crystal	space group	system	method	remark	result
amorphous Ga2O3	-	O atom (bonded to 3 Ga; 3.07 Å from the defect) at an O vacancy holding one H (charge +1; as H on metal; the missing O was bonded to 3 Ga; nearest metals Ga at 1.9 Å, Ga at 1.9 Å, Ga at 2.2 Å, Ga at 3.2 Å and Ga at 3.4 Å)	r2SCAN	not checked against measurements; a learned potential made the glass; without the cell's charged background, about 0.2 eV higher per unit of positive charge; with the core hole its sign may differ	initial-state ΔBE(O 1s) vs. the O mean in the defect-free film -0.58 eV; initial-state O 1s core-level shift (CLS) from the same atom's binding energy in the pristine structure 0.04 eV
Mg substituting for Mo in free-standing monolayer 2H-MoSe2	-	-	r2SCAN+rVV10	a lower bound, as the guest's own compounds aren't counted; not checked against measurements	E^f[D^0] at the Mo-rich limit, with hcp Mg as the Mg reservoir 2.87 eV; E^f[D^0] at the Se-rich limit, with hcp Mg as the Mg reservoir 0.83 eV
isolated Y adatom on Ta(110)	-	-	r2SCAN+rVV10	-	nearest-neighbor Ta distance at the lowest-energy site 2.94 Å; zad − z_top(clean) at the lowest-energy site 2.38 Å; Bader charge at the preferred adsorption site 1.12 e; adatom local spin magnetic moment, magnitude, by Hirshfeld analysis at the energetically most favorable site 0.00 Bohr magnetons
reaction Ti(cyclo[CCHCHCHCH])(CH3)2(Cp)* → Ti(CH3)2(Cp)* + cyclo[CCHCHCHCH]* on Si-terminated C49-TiSi2(021) (axes a < c < b)	-	-	rev-vdW-DF2	DFT didn't follow the whole path	Ti-C bond length in the transition state (breaking bond) 2.96 Å; magnitude of the TS imaginary frequency with the slab atoms held fixed 61 cm⁻¹; net Bader charge of the adsorbate at the transition state -0.74 e; ΔZPE‡ (forward) -0.10 eV
clean Rh(111) single-crystal surface	-	ordered monolayer of the thiol C10H5F17S (R-SH → RS* + ½ H2, R = 1H,1H,2H,2H-perfluorodecyl), grafting density 3.22 molecules/nm², 2 per simulation cell	rev-vdW-DF2	-	number of gauche defects in the tails 0 per cell; average number of bonds formed with the substrate 3 per molecule; average S(molecule)–Rh(surface) bond distance 2.49 Å
the gas-phase ligand exchange Ru(CH2CHCH2)2(cod) + BH3 → RuH(CH2CHCH2)(cod) + BH2CH2CHCH2	-	cod: 1,5-cyclooctadiene	transition-state theory with Eckart tunneling on PBE0-D3(BJ)//ωB97X-D3(BJ)	not checked against measurements; one step's saddle wasn't found in DFT	common logarithm of the high-pressure limiting rate coefficient in cm³ molecule⁻¹ s⁻¹ at 100 °C -18.6; common logarithm of the high-pressure limiting rate coefficient in cm³ molecule⁻¹ s⁻¹ at 200 °C -17.5; common logarithm of the high-pressure limiting rate coefficient in cm³ molecule⁻¹ s⁻¹ at 300 °C -16.8; common logarithm of the high-pressure limiting rate coefficient in cm³ molecule⁻¹ s⁻¹ at 400 °C -16.2
a-InGaO (In:Ga = 1:2)	-	In atom (bonded to 5 O; to 6 O without the defect; 2.58 Å from the defect) at an O vacancy (charge 0; the missing O was bonded to 2 In and 2 Ga; nearest metals In at 1.8 Å, Ga at 2.1 Å, Ga at 2.1 Å, In at 2.6 Å and Ga at 3.3 Å)	r2SCAN	such values missed their lab check, which had only other elements; a learned potential made the glass	indium-115 quadrupolar coupling C_Q 328 MHz; EFG asymmetry parameter η 0.54
orthorhombic iridium silicide (IrSi)	Pnma	Bi impurity, chemical potentials bounded by the elemental phases or spontaneous vacancy formation, competing compounds not considered	RPBE on r2SCAN geometries	the same calculation in r2SCAN missed its lab check; this route is in doubt	equilibrium Ea for Si-vacancy-assisted diffusion from the ground-state site, Ir-rich 2.72 eV; equilibrium activation energy Q for diffusion via Si vacancies in the Si-rich limit, measured from its lowest-energy site 4.23 eV
amorphous In-Ga-Zn oxide (In:Ga:Zn = 1:3:2)	-	Zn atom (bonded to 5 O at 1.95 to 2.26 Å), defect-free, quenched sample 6	LAK on r2SCAN geometries	such values missed their lab check; a learned potential made the glass	⁶⁷Zn quadrupole coupling constant (C_Q) 20.9 MHz
Sb-substituted CdTe (F-43m, 3.12% Sb occupancy on the Te site, 4.5×10²⁰ cm⁻³)	-	neutral dopants in a periodic supercell, lattice constants fixed at the undoped r2SCAN+rVV10 values, without SOC	LAK on r2SCAN geometries	not checked against measurements	spectral weight of the unfolded band at the Fermi surface 64 %; Sb character of the band at the Fermi surface 19 %; Fermi-surface band character from the original atom on the dopant site, before substitution 2.6 %
ordered Hf0.5Zr0.5O2	Pc	(Sr(Hf)–Ti(Hf)) defect complex, polar orthorhombic phase, Hf and Zr in alternate (001) planes, charge -1, spin 1/2, about C1 symmetry, nucleus: Hf with 7 O at 2.04 to 2.27 Å, 3.14 Å from the atom with the most spin	HSE06	this charge is never the stable one; the isotropic part lacks core polarization	smallest-magnitude principal value of the ¹⁷⁷Hf hyperfine tensor -5.32 MHz; ¹⁷⁷Hf HFC principal value Aii (second largest in magnitude) -5.40 MHz; ¹⁷⁷Hf A-tensor eigenvalue of largest magnitude -6.07 MHz
MgZnO2 (Pmc21) with Sb on 3.12% of the Mg sites (6.6×10²⁰ cm⁻³)	-	ordered alloy, periodic array of neutral dopants, at the undoped r2SCAN lattice, no spin-orbit coupling	LAK on r2SCAN geometries	not checked against measurements	scattering potential of the dopant for conduction electrons (product of cell volume and r.m.s. matrix element, wave vector change 0.56 Å⁻¹, 0.78 eV from the band edge) 230 eV Å³
wurtzite GaN	P6_3mc	(Fe(Ga)–Zn(Ga)) defect complex, charge state -1, total spin 5/2, point group approx. Cs	r2SCAN on HSE06 geometries	-	spin population summed over all Fe atoms 3.98 electrons; spin population summed over all Ga atoms 0.12 electrons; spin population summed over all N atoms 0.88 electrons; spin population summed over all Zn atoms 0.01 electrons
Si0.5Ge0.5(100)-(2×1) with one H per dimer atom, at an adsorbed HCl amount of 2.4 nm⁻²	-	removal of one surface atom as SiCl3(g), A = 1.23 nm² per surface cell	HSE06//r2SCAN+rVV10	not checked against measurements; a rebuilt layer, which a real surface needn't reach; an upper bound; one random arrangement of the alloy	removal energy at the easiest site found, with any ligands taken from the surface 2.66 eV
orthorhombic molybdenum cobalt boride (MoCo2B4)	Immm	-	HSE06	not checked against measurements; this method has a lower state, which isn't used	Fermi surface area (both spin channels included) 20.9 Å⁻²; ⟨vF⟩ 5.97 ×10⁵ m/s; density of states at the Fermi level 0.192 states/(eV atom)
cleavage of B-O in B(OH)F-OSi(OH)3 (cluster model for borosilicate glass) by 2 × HF, in water	-	reactants plus 3 explicit H2O, preformed etchant complex conc. 1 M, associative mechanism, alt. to lowest path found	PBE0-D3(BJ)/SMD//B3LYP-D4	this method missed its lab check	effective activation Gibbs energy at 25 °C (maximum rise above the lowest preceding minimum, reactants included) 46.8 kJ mol⁻¹
wurtzite AlN	-	Li(Al), charge 0, spin 1, about Cs symmetry, nucleus: Al with 4 N at 1.87 to 1.89 Å, 1.89 Å from the atom with the most spin, mean of 2 alike	PBEsol on HSE06 geometries	-	spin-up minus spin-down electron count in the atom's Voronoi cell 0.000 electrons
monoclinic HfO2	P21/c	F on O's site next to Mg on Hf's site, charge 0, spin 1/2, on the O site with 3 Hf at a mean 2.08 Å, about C1 symmetry, nucleus: O with 3 Hf at 2.04 to 2.18 Å, 2.64 Å from the atom with the most spin	HSE06	this charge is never the stable one	¹⁷O A-tensor eigenvalue of smallest magnitude -2.91 MHz; intermediate-magnitude principal value of the ¹⁷O hyperfine tensor -3.34 MHz; oxygen-17 hyperfine interaction tensor eigenvalue farthest from zero -35.5 MHz; core-polarization contribution to the ¹⁷O isotropic hyperfine coupling constant 8.99 MHz
the aqueous cleavage of the Si-O bond of Si(C(CH3)3)(CH3)2-OSiH3 (a cluster model of a silylated oxide or low-k film) by HF2⁻	-	3 further explicit waters, etchant at 1 mol/L, direct path with no adduct	LC-ωPBE-D3(BJ)/SMD//B3LYP-D4	this method missed its lab check	relative Gibbs energy of the pre-reactive complex (25 °C, separated reactants as zero) 28.5 kJ mol⁻¹; ΔG(separated reactants → TS, 25 °C) for concerted Si–F formation, Si–O cleavage and H transfer 107.8 kJ mol⁻¹; product-complex free energy at 25 °C, referenced to the free reactants 36.0 kJ mol⁻¹
Mg diffusion along the Σ13 (320)[001] symmetric tilt grain boundary in fcc Cu	-	-	RPBE	the same calculation in r2SCAN missed its lab check	migration energy of the Mg–vacancy pair on Cu sites along [001] 1.08 eV; migration energy of the Mg–vacancy pair on Cu sites along [2-30] 1.38 eV; magnesium interstitial or interstitialcy migration barrier in the [001] direction 1.18 eV; magnesium interstitial or interstitialcy migration barrier in the [2-30] direction 1.75 eV
gas-phase dissociation CoCl2(SMe2) → CoCl(SMe2) + Cl	-	-	CCSD(T)//ωB97X-D3(BJ)	not checked against measurements	energy required to break the bond at T = 0 K 3.63 eV
cubic magnesium aluminum oxide (MgAl2O4)	Fd-3m	spinel structure, sheared along [11-2] on (111), with the other stress components free to relax	r2SCAN	past the first instability in r2SCAN	elastic strain energy per atom at a shear strain of 52.5% 397.8 meV/atom
bare InAs(110)	-	Hf atom (in Cl3Hf; bonded to 3 Cl, and to As of the surface) of the adsorbed product of the step HfCl4 → HfCl3* + Cl*, coverage 0.64 per nm²	r2SCAN ΔSCF on r2SCAN+rVV10 geometries	its lab check passed, but had no case like this; its calibration, in a metal, may not carry over; the product may have lower forms; less sure, as electrons probably drifted into a level that the hole pulls down; less sure for a transition metal in a compound	binding energy Eb of the hafnium 4f7/2 level with respect to the vacuum level of the surface without adsorbates (calibrated to one measured line) 21.90 eV
ζ-Nb2O5	-	Er(Nb)	DD-RSH-CAM	a further charge may be stable	most positive thermodynamically stable charge state 0.00 e; lowest stable charge state -2 e
gaseous La(OEt)3	-	name: triethoxolanthanum	ωB97M-V without VV10//ωB97X-D3(BJ)	not checked against measurements	mean static electronic polarisability 20.1 Å3
HfO2 (amorphous) between the (111) faces of two platinum electrodes	-	O atom (bonded to 1 H at 0.99 Å and 3 Hf at 2.23 to 2.66 Å; bonded to the added H; 2.8 Å into the amorphous HfO2 from the electrode's outer plane) at H on O's site (1.9 Å into the amorphous HfO2 from the electrode's outer plane) in a stack	LAK ΔSCF on r2SCAN geometries	atoms' shifts narrowly missed their lab check; one small model of the interface; the stack has a lower, rebuilt form; includes a wider rearrangement of the stack; atoms move off their sites	XPS binding-energy shift of O 1s from the same atom's defect-free value 1.40 eV
(21-31) twin boundary in hcp Ru with S solute	-	Ru substitutional site, 1.3 Å off the boundary plane, 1 solute/0.93 nm²	r2SCAN	this method missed its lab check	solute binding energy relative to a substitutional site in bulk Ru, negative if bound -2.14 eV
platinum thermal ALD on the Pt(111) surface by alternating Pt(CH3)2(CO)2 and NH3 pulses	-	doses: 10 Pa for 2 s then 100 Pa for 10 s, with 5 s purges	a mean-field microkinetic model on rev-vdW-DF2 (worse than guessing on published processes)	this model missed its lab check; the model has no sink for the precursor's carbon, so any that stays limits growth; no sign that the precursor is stable; saturation is unsure, as dense layers rebuild the surface; rests on which adsorbates are assumed to crowd each other; the precursor may go on decomposing, so the real window may end far lower; the film may be impure	ALD window upper limit (scan range 50–400 °C) 400 °C
monoclinic ZrO2	P21/c	Cl on O's site next to Y on Zr's site, charge +1, spin 1/2, on the O site with 3 Zr at a mean 2.09 Å, about C1 symmetry, nucleus: Y with 6 O at 2.17 to 2.36 Å and 1 Cl at 2.74 Å, part of the defect, 3.76 Å from the atom with the most spin	HSE06	this charge is never the stable one; the isotropic part lacks core polarization	⁸⁹Y HFC principal value (smallest in magnitude) 0.22 MHz; yttrium-89 principal hyperfine coupling of intermediate magnitude 0.34 MHz; largest-magnitude principal value of the ⁸⁹Y hyperfine tensor 0.41 MHz
substitutional Ir at the Si site 1.6 Å below the Ni/Si-terminated NiSi(010) surface	-	indexed with b < a < c	RPBE on rescaled rev-vdW-DF2 geometries	the same calculation in rev-vdW-DF2 missed its lab check on pure metals; a host atom moved far off its site; metastable, as a structure with a displaced host atom lies lower	substitution energy of Ir for Si relative to bulk Ir and bulk Si 0.66 eV; segregation energy relative to the equivalent site 5.0 Å below the surface (negative if this site is favored) -1.53 eV
4H-SiC	P63mc	F on C's site next to vanadium (V, which isn't a vacancy) on Si's site, 4H polytype, charge +1, spin 3/2, on the hexagonal site of C and the quasi-cubic site of Si, about C1 symmetry, nucleus: V with 3 C at 2.00 to 2.04 Å and 1 F at 2.05 Å, part of the defect and with the most spin	r2SCAN on HSE06 geometries	transition-metal guests' couplings missed their lab check; this charge is never the stable one; a state with opposed spins is lower; the ground state is unsure; the orbital term is left out, and may be large	A_iso(⁵¹V) -7.89 MHz; ⁵¹V anisotropic hyperfine coupling constant b (A∥ = A_iso + 2b) 13.0 MHz
reaction NiH(tmeda)Cl* → Ni(tmeda)Cl* + H* on Ni(111)	-	tmeda: tetramethylethylenediamine	r2SCAN+rVV10//rev-vdW-DF2	the same calculation in rev-vdW-DF2 missed its lab check	transition-state energy relative to the adsorbed reactant 0.21 eV